{"formula": "the gas-phase reaction AlH2(tBu) → AlH2 + tBu", "xc": "PBE0-D3(BJ)", "length of the Al-C bond to the dissociating ligand before dissociation [Å]": 1.975, "total Mayer-Wiberg bond order to the leaving ligand": 0.78, "relaxed force constant of the breaking bond [N/m]": 204, "q_Bader(LG), reactant (LG = leaving group) [e]": -0.74, "D_e to unrelaxed fragments [kJ/mol]": 315}
{"formula": "gas-phase reaction Al(tBu)3 → Al(tBu)2 + tBu", "xc": "PBE0-D3(BJ)", "length of the Al-C bond to the dissociating ligand before dissociation [Å]": 2.003, "total Mayer-Wiberg bond order to the leaving ligand": 0.77, "relaxed force constant of the breaking bond [N/m]": 188, "q_Bader(LG), reactant (LG = leaving group) [e]": -0.75, "D_e to unrelaxed fragments [kJ/mol]": 317}
{"formula": "gas-phase reaction AlMe2(OH) → AlMe(OH) + Me", "xc": "PBE0-D3(BJ)", "length of the Al-C bond to the dissociating ligand before dissociation [Å]": 1.953, "total Mayer-Wiberg bond order to the leaving ligand": 0.80, "relaxed force constant of the breaking bond [N/m]": 229, "q_Bader(LG), reactant (LG = leaving group) [e]": -0.76, "D_e to unrelaxed fragments [kJ/mol]": 383}
{"formula": "gas-phase reaction AlMe2I → AlMeI + Me", "xc": "PBE0-D3(BJ)", "length of the Al-C bond to the dissociating ligand before dissociation [Å]": 1.942, "total Mayer-Wiberg bond order to the leaving ligand": 0.84, "relaxed force constant of the breaking bond [N/m]": 236, "q_Bader(LG), reactant (LG = leaving group) [e]": -0.73, "D_e to unrelaxed fragments [kJ/mol]": 376}